Formula & System & Method & Remark & Co Bader charge (ground state) [e] & Co Bader charge (core-hole state, incl. hole charge) [e] & Ground-state spin moment on the cobalt atom [μB] & Spin magnetic moment localised on the cobalt site with the core-level vacancy present [μB] \\
\hline
pristine Co(0001) & surface Co atom (bonded to 9 Co, and to O of the adsorbate; 0.1 Å above the adsorbate-free surface's top heavy atom; one of 2 alike) beside the adsorbed product of the step OH* → O* + H* (earlier: OH is adsorbed alone), coverage 1.19 per nm² & r2SCAN on r2SCAN+rVV10 geometries & the product may have lower forms & 0.25 & 0.10 & 1.88 & 0.56 \\